Calculated properties

- Cu2Ge2Te3 (space group P21): r2SCAN+rVV10 net magnetization 0.00 μB/atom
- NbZrO₄ (space group C2/m, no. 12): r2SCAN net magnetization 0.00 μB/atom
- ScNbF7 (space group Fmmm): r2SCAN+rVV10 net magnetization 0.00 μB/atom
- Bi₃W (space group P-3m1, no. 164): r2SCAN+rVV10 net magnetization 0.00 μB/atom
- SnO2(N2O4) (space group Pca21): r2SCAN+rVV10 net magnetization 0.00 μB/atom
- Pd₂C (space group R-3m, no. 166): r2SCAN net magnetization 0.00 μB/atom
- RhScNiO₅ (space group Cc, no. 9): HSE06 net magnetization 0.00 μB/atom
- GaInCu₂S₄ (space group I-42m, no. 121): r2SCAN net magnetization 0.00 μB/atom
- CoLaC₂ (space group Amm2, no. 38): r2SCAN net magnetization 0.00 μB/atom
- TiGeF₆ (space group R3, no. 146): r2SCAN net magnetization 0.00 μB/atom
- C26H26O2N10S14 (space group P-1): HSE06+D3 net magnetization 0.00 μB/atom
- InWN3 (space group I-42d): r2SCAN net magnetization 0.00 μB/atom
- Sr2FeH6 (space group Fm-3m): r2SCAN net magnetization 0.00 μB/atom
- In2AlN2 (space group I-4m2): r2SCAN net magnetization 0.00 μB/atom
- VRu₂O₄F₂ (space group Pc, no. 7): r2SCAN+U (remark: the magnetic order is undecided) net magnetization 0.00 μB/atom
- AlTiN (space group R-3m): r2SCAN net magnetization 0.00 μB/atom
- CoLiBr₂F (space group C2/m, no. 12): r2SCAN+U (remark: the magnetic order is undecided) net magnetization 0.12 μB/atom
- ZrMn4Si2 (space group P42/mnm): r2SCAN net magnetization 0.00 μB/atom
- Ti₉K₉SbTe₁₇ (space group P3m1, no. 156): r2SCAN (remark: the magnetic order is undecided) net magnetization 0.22 μB/atom
- Pt₄Co₃Sb (space group P4/mmm, no. 123): r2SCAN net magnetization 0.83 μB/atom
- Al₃CdSb₅ (space group P2₁, no. 4): r2SCAN net magnetization 0.00 μB/atom
- FeMnMgS₃ (space group P3m1, no. 156): r2SCAN+rVV10 net magnetization 0.00 μB/atom
- double perovskite CrFeGd₂O₆: r2SCAN+U (remark: the magnetic order is undecided) net magnetization 1.60 μB/atom
- Fe₂Zn₃Ba₄Ge₃O₁₆ (space group P2₁, no. 4): r2SCAN net magnetization 0.00 μB/atom
- double perovskite ScCa₂SbO₆: r2SCAN net magnetization 0.00 μB/atom
- YRuSiO6 (space group P-31c): r2SCAN net magnetization 0.00 μB/atom
- Y2Zr2O2N2I3F (space group C2/m): r2SCAN+rVV10 net magnetization 0.00 μB/atom
- TiP₃N₆ (space group C2, no. 5): r2SCAN+rVV10 net magnetization 0.10 μB/atom
- PtBi₂O₆ (space group C2/c, no. 15): r2SCAN+rVV10 net magnetization 0.00 μB/atom
- Rb5K4Pt2C4I5 (space group C2/m): rev-vdW-DF2 net magnetization 0.00 μB/atom
- Mn₂NF (space group Cmmm, no. 65): r2SCAN net magnetization 0.01 μB/atom
- TiGa₃O₆ (space group C2, no. 5): r2SCAN+U net magnetization 0.00 μB/atom